Fe in place of Ti at the head-to-tail 90° domain wall on (101) in tetragonal PbTiO3, charge -1, defect at (0.5, 0.5, 0.5) of the non-polar parent's cell, one defect per 89 Å² of wall
functional: PBEsol on r2SCAN+rVV10 geometries
remark: not checked against measurements; the periodic cell distorts the wall's potential step; uncorrected for its images' field, which can attract the wall
defect–wall interaction energy, with attraction counted as positive: 0.039 eV
magnitude of the defect energy difference between the two domains: 0.003 eV

Si in place of Ga at the 180° domain wall on (10-10) in wurtzite GaN, the zigzag inversion boundary IDB*, charge +1, one defect per 99 Å² of wall
functional: HSE06 on r2SCAN+rVV10 geometries
remark: not checked against measurements; uncorrected for its images' field, which can attract the wall
defect–wall interaction energy, with attraction counted as positive: 0.179 eV
magnitude of the defect energy difference between the two domains: 0.000 eV

yttrium substituted on the hafnium site at the 180° domain wall on (100) in ferroelectric Pca2_1 Hf0.5Zr0.5O2, tetragonal pattern preserved, polar layers aligned, layered cation ordering alternating along c, charge state -1, defect at (0, 0, 0) in the nonpolar parent cell, one defect per 51 Å² of wall area
functional: HSE06 on r2SCAN+rVV10 geometries
remark: not checked against measurements; the two domains differ here, though by symmetry they shouldn't; the fixed cell favours places midway through a step; uncorrected for its images' field, which can attract the wall
defect–wall interaction energy, with attraction counted as positive: -0.026 eV

fluorine substituted on the oxygen site at the 180° domain wall on (010) in ferroelectric Pca2_1 HfO2, tetragonal mode in phase across the wall, in-register polar layers, +1 charge state, defect position (0.25, 0.75, 0.25) in nonpolar parent cell units, O site of coordination number 3, one defect every 53 Å² of wall
functional: r2SCAN on r2SCAN+rVV10 geometries
remark: not checked against measurements; uncorrected for its images' field, which can attract the wall
defect–wall interaction energy, with attraction counted as positive: -0.002 eV
magnitude of the defect energy difference between the two domains: 0.008 eV

calcium substituted on the hafnium site at the 180° domain wall on (010) in ferroelectric Pca2_1 Hf0.5Zr0.5O2, sign change of the tetragonal order parameter at a locally Pbca wall, polar sheets in register, layer-by-layer cation order along c, charge -2 defect at (x, y, z) = (0, 0, 0) of the nonpolar parent cell, one every 53 Å² of wall
functional: r2SCAN+rVV10
remark: not checked against measurements; uncorrected for its images' field, which can attract the wall
defect–wall interaction energy, with attraction counted as positive: 0.069 eV
magnitude of the defect energy difference between the two domains: 0.000 eV

Ba in place of Pb at the 180° domain wall on (100) in tetragonal PbTiO3, with a and b clamped to SrTiO3, charge 0, defect at (0, 0, 0) of the non-polar parent's cell, one defect per 65 Å² of wall
functional: HSE06 on r2SCAN+rVV10 geometries
remark: not checked against measurements
defect–wall interaction energy, with attraction counted as positive: 0.184 eV
magnitude of the defect energy difference between the two domains: 0.002 eV

wurtzite AlN with Sr replacing Al at the 180° domain wall on (11-20), armchair polarity inversion boundary, -1 charge state, one defect for every 107 Å² of boundary
functional: r2SCAN on r2SCAN+rVV10 geometries
remark: not checked against measurements; a deeper place may be missing; uncorrected for its images' field, which can attract the wall
defect–wall interaction energy, with attraction counted as positive: 0.063 eV

wurtzite AlN with Yb replacing Al at the 180° domain wall on (21-30), IDB*-type boundary kinked every 2½ cells, advancing by displacement of its kinks, defect in the 0 charge state, 82 Å² of wall per defect
functional: HSE06 on r2SCAN+rVV10 geometries
remark: not checked against measurements
defect–wall interaction energy, with attraction counted as positive: 0.057 eV
magnitude of the defect energy difference between the two domains: 0.000 eV

N in place of O at the 180° domain wall on (100) in polar orthorhombic (Pca21) Hf0.5Zr0.5O2, with the tetragonal pattern kept and the polar layers in register, cations ordered in planes that alternate along c, charge -1, defect at (0.25, 0.75, 0.25) of the non-polar parent's cell, 3-fold O site, one defect per 51 Å² of wall
functional: r2SCAN+rVV10
remark: not checked against measurements; the fixed cell favours places midway through a step; uncorrected for its images' field, which can attract the wall
defect–wall interaction energy, with attraction counted as positive: -0.056 eV

wurtzite AlN with O replacing N at the 180° domain wall on (10-10), IDB* boundary (zigzag), defect carrying charge +1, sheet density of one defect per 185 Å²
functional: r2SCAN+rVV10
remark: not checked against measurements; uncorrected for its images' field, which can attract the wall
defect–wall interaction energy, with attraction counted as positive: 0.136 eV
magnitude of the defect energy difference between the two domains: 0.000 eV

Sc in place of Al paired with a vacancy of N at the 180° domain wall on (10-10) in wurtzite AlN, the zigzag inversion boundary IDB*, charge +1, defect at (0.333, 0.667, 0) and (0.667, 0.333, 0) of the non-polar parent's cell, one defect per 93 Å² of wall
functional: r2SCAN+rVV10
remark: not checked against measurements; uncorrected for its images' field, which can attract the wall
defect–wall interaction energy, with attraction counted as positive: 0.247 eV
magnitude of the defect energy difference between the two domains: 0.000 eV

Al_Hf–V_O pair at the 180° domain wall lying in the (010) plane of the polar o-phase (Pca2₁) of Hf0.5Zr0.5O2, with the tetragonal pattern reversed and the polar layers in register, which is locally Pbca, cations ordered in planes that alternate along c, charge +1, defect at (0, 0, 0) and (0.25, -0.25, 0.25) of the non-polar parent's cell, 3-fold O site, one defect per 53 Å² of wall
functional: r2SCAN on r2SCAN+rVV10 geometries
remark: not checked against measurements; uncorrected for its images' field, which can attract the wall
defect–wall interaction energy, with attraction counted as positive: -0.001 eV
magnitude of the defect energy difference between the two domains: 0.000 eV

Y in place of Hf paired with a vacancy of O at the 180° domain wall on (010) in polar orthorhombic (Pca21) HfO2, with the tetragonal pattern reversed and the polar layers in register, which is locally Pbca, charge +1, defect at (0, 0, 0) and (0.25, -0.25, 0.25) of the non-polar parent's cell, 3-fold O site, one defect per 53 Å² of wall
functional: LDA on r2SCAN+rVV10 geometries
remark: not checked against measurements; uncorrected for its images' field, which can attract the wall
defect–wall interaction energy, with attraction counted as positive: -0.029 eV
magnitude of the defect energy difference between the two domains: 0.205 eV

wurtzite AlN with Hf replacing Al at the 180° domain wall on (10-10), IDB* boundary (zigzag), defect carrying charge +1, sheet density of one defect per 93 Å²
functional: PBEsol on r2SCAN+rVV10 geometries
remark: not checked against measurements; uncorrected for its images' field, which can attract the wall
defect–wall interaction energy, with attraction counted as positive: 0.035 eV
magnitude of the defect energy difference between the two domains: 0.000 eV

Sc_Al + O_N complex at the (10-10)-plane 180° domain wall in wurtzite AlN, zigzag IDB* with a defect of charge +1 per 93 Å² of wall, located at (0.333, 0.667, 0) and (0.667, 0.333, 0) in non-polar parent coordinates
functional: r2SCAN+rVV10
remark: not checked against measurements; uncorrected for its images' field, which can attract the wall
defect–wall interaction energy, with attraction counted as positive: 0.090 eV
magnitude of the defect energy difference between the two domains: 0.000 eV

Mg_Ga + O_N complex at the (10-10)-plane 180° domain wall in wurtzite GaN, zigzag IDB* with a defect of charge 0 per 99 Å² of wall, located at (0.333, 0.667, 0) and (0.333, 0.667, -0.5) in non-polar parent coordinates
functional: HSE06 on r2SCAN+rVV10 geometries
remark: not checked against measurements
defect–wall interaction energy, with attraction counted as positive: -0.033 eV
magnitude of the defect energy difference between the two domains: 0.472 eV